the CrB(010) [Cmcm]/FeCo(110) [Pm-3m] interface was studied in r²SCAN+rVV10, where its ideal work of separation (W_sep) equals 5.45 J/m^2, its minimum distance across the interface d_min equals 2.03 Å and its contact potential difference Φ(CrB) − Φ(FeCo) equals 0.0270 eV.
Within DFT-r2SCAN, the (113) surface of ErPt6Ga (P4/mmm) is found to have a workfunction of 4.7 eV.
Within r²SCAN+rVV10 with HSE06 band edges, the CaMg2N2(0001) [P-3m1]/GaN(111)B [F-43m] interface, coincidence cell 3 is found to have a valence band discontinuity ΔE_v (positive if higher in CaMg2N2) of -1.20 eV and a conduction band discontinuity ΔE_c (positive if higher in CaMg2N2) of -0.896 eV.
Within r²SCAN+rVV10, the SnS2(0001) [P-3m1]/WS2(0001) [P6_3/mmc] interface is found to have an ideal work of separation (W_sep) of 0.267 J/m^2, a minimum distance across the interface d_min of 3.45 Å and an interfacial dipole shift of 0.0287 eV.
pyrochlore yttrium digermanate was studied in DFT-r2SCAN, where its net magnetic moment μ equals 0.0 μB/atom.
Within r²SCAN+rVV10, R-3m CdCl2(0001) on I-42d CuGaSe2(101) is found to have an ideal work of separation (W_sep) of 0.166 J/m^2, a minimum distance across the interface d_min of 3.40 Å and an interfacial dipole shift of -0.0213 eV.
the K2PdCl6(111) [Fm-3m]/Ge(111) [Fd-3m] interface was studied in r²SCAN+rVV10, where its ideal work of separation (W_sep) equals 1.06 J/m^2, its minimum distance across the interface d_min equals 2.28 Å and its interfacial dipole shift equals 1.28 eV.
Within r²SCAN+rVV10, the PtCoO2(01-12) [R-3m]/MgCl2(0001) [P-3m1] interface is found to have a minimum distance across the interface d_min of 3.09 Å and an interfacial dipole shift of 0.530 eV.